1. BaPtAuAs2 [P4/nmm, #129]: DFT-r2SCAN states at the Fermi level per eV per atom of its element (Ba 5d) 0.15, states at the Fermi level per eV per atom of its element (Pt 5d) 0.26, states at the Fermi level per eV per atom of its element (Au 5d) 0.10, states at the Fermi level per eV per atom of its element (As 4s) 0.025, states at the Fermi level per eV per atom of its element (As 4p) 0.34
2. C2H8Fe2N8O7S4 [P-1]: r²SCAN+rVV10 net moment 0.00 μB per atom
3. Y4Ge3 [I-43d, #220]: DFT-HSE06 theoretical band gap 0.00 eV
4. Ac2GaAlO6 [Fm-3m]: DFT-r2SCAN mean electron mass 0.46 electron masses
5. CeTeO5 [C2/c, #15]: DFT-r2SCAN mean Bader charge (Ce) 2.50 e, mean Bader charge (Te) 3.51 e, mean Bader charge (O) -1.20 e
6. Y3MgRuIr2Zn2 [Amm2, #38], Ir-193 Moessbauer spectrometry: DFT-r2SCAN isomer shift against Ir metal (Ir) 2.17 mm/s
7. Sc6Bi3Sb2Te [C2/m, #12]: r²SCAN+rVV10 absorption of a small sphere in water (400 to 700 nm) 12 μm²/μm³, absorption of a small sphere in water (700 to 1350 nm) 5.0 μm²/μm³
8. Zr7Ni3 [P63mc, #186]: DFT-r2SCAN colour CIELAB (L*) 79, colour CIELAB (a*) 1, colour CIELAB (b*) 2, colour CIELAB (C*) 3
9. KNaGe2Cl6 [C2/c, #15]: r²SCAN+rVV10 volume 29.0 Å³ per atom
10. Sr2YGaTe5 [Cmc21]: r²SCAN+rVV10 shear modulus 19.6 GPa, Young's modulus 49.7 GPa, Poisson ratio 0.27, density 5.44 g/cm³, hydrostatic bulk modulus 35.0 GPa, universal anisotropy index 0.68
11. La4NiCu3 [Pm, #6]: DFT-r2SCAN energy of formation -0.19 eV per atom
12. C22H34Cu2I2O4S4 [C2/m, #12]: r²SCAN+rVV10 energy of formation -0.19 eV per atom
13. Gd2YN3 [P-3m1, #164]: DFT-r2SCAN permittivity at 633 nm (ε1) 7.4, permittivity at 633 nm (ε2) 5.4
14. KNaCrO4 [P3m1]: DFT-r2SCAN nearest neighbours (Cr–O) 1.62 Å, nearest neighbours (Na–O) 2.27 Å, nearest neighbours (K–O) 2.55 Å
15. Mg8RhPd2 [Immm, #71]: DFT-r2SCAN resistivity times mean free path along worst axis 18.5 ×10⁻¹⁶ Ω m²
16. Tl2PbRuF8 [P2/m, #10]: DFT-HSE06 theoretical band gap 2.50 eV
17. CuPd2O5 [C2/c, #15]: r²SCAN+U volume 10.7 Å³ per atom
18. wurtzite-kesterite copper zinc silicon sulfide: DFT-r2SCAN electron density of states mass 0.24 m_e, effective density of conduction states at 300 K 3e+18 per cm³, distance to the next conduction band 0.41 eV, hole mass 1.6 m_e, hole density of states mass 2.0 m_e, effective density of valence states at 300 K 7.2e+19 per cm³
19. CrFe2Pt8 [C2/m, #12]: DFT-r2SCAN sizes of spin moments (with spin-orbit coupling, Cr) 3.19 μB, sizes of spin moments (with spin-orbit coupling, Fe) 3.41 μB, sizes of spin moments (with spin-orbit coupling, Pt) 0.22 μB, net spin moment (with spin-orbit coupling) 4.94 μB per formula unit
20. monoclinic UMo5O16: r²SCAN+U shear modulus 62.4 GPa, Young's modulus 160 GPa, Poisson ratio 0.29, density 5.51 g/cm³, hydrostatic bulk modulus 121 GPa, universal anisotropy index 0.70
21. alpha-PbO2-type germania [Pbcn, #60]: DFT-r2SCAN bulk over shear modulus 1.77, longitudinal sound speed 8.52 km/s, transverse sound speed 4.84 km/s, mean sound speed 5.38 km/s, Debye temperature 766 K, minimum lattice thermal conductivity 2.3 W/(m K) [observed: GeO2 (amorphous): longitudinal speed of sound 3.61 km/s (290 K), transverse speed of sound 2.21 km/s (290 K), Debye temperature 307 K (from elastic constants, sound velocities)]
22. MnRu5Ir6 [Cmmm, #65]: DFT-r2SCAN states at the Fermi level per eV per atom of its element (Mn 3d) 0.57, states at the Fermi level per eV per atom of its element (Ru 4d) 1.04, states at the Fermi level per eV per atom of its element (Ir 5d) 0.68
23. C2H8CdN4O8Re2S2 [P-1, #2]: r²SCAN+rVV10 field gradient Vzz (Cd) 6.84 ×10²¹ V/m², field gradient's asymmetry (Cd) 0.89
24. Cs2RbCa2F7 [I4/mmm, #139]: DFT-HSE06 theoretical band gap 8.30 eV
25. Ti2MoAl2 [C2/m]: DFT-r2SCAN nearest neighbours (Mo–Al) 2.61 Å, nearest neighbours (Ti–Mo) 2.66 Å
26. germanium monosulfide [P212121, #19]: DFT-r2SCAN electrons per atom (filled shells, Ge 4s) 1.8, band centre from the valence band top (filled shells, Ge 4s) -6.53 eV, electrons per atom (filled shells, Ge 4p) 1.9, electrons per atom (filled shells, S 3p) 4.5, band centre from the valence band top (filled shells, S 3p) -3.27 eV
27. Fe2Ru3Ir7 [Fmmm, #69], Ru-99 Moessbauer spectrometry: DFT-r2SCAN mean isomer shift against Ru metal -0.17 mm/s
28. Co2Fe3W(PO4)6 [R3, #146]: r²SCAN+U field gradient Vzz (W) -34.5 ×10²¹ V/m², field gradient's asymmetry (W) 0.06
29. Y2PtZn [Amm2, #38]: DFT-r2SCAN states at Fermi level with spin-orbit coupling 0.76 per eV per atom, cohesive energy with spin-orbit coupling 4.56 eV/atom
30. Zr4N5 [C2/m, #12]: DFT-r2SCAN permittivity at 633 nm (ε1) 3.5, permittivity at 633 nm (ε2) 1.1
31. TlGe3TaO9 [P-6c2, #188]: DFT-r2SCAN bulk over shear modulus 2.03, longitudinal sound speed 4.71 km/s, transverse sound speed 2.57 km/s, mean sound speed 2.86 km/s, Debye temperature 341 K, minimum lattice thermal conductivity 0.87 W/(m K)
32. NaH2I [Pmmn, #59]: r²SCAN shifted to the HSE06 gap+SOC onset of direct absorption at 1 per μm 4.85 eV, theoretical onset above band gap 0.04 eV, onset of direct absorption at 10 per μm 5.78 eV, direct absorption at 589 nm 0.00 per μm, efficiency of an ideal solar cell 0.5 μm thick by direct absorption 0.0 %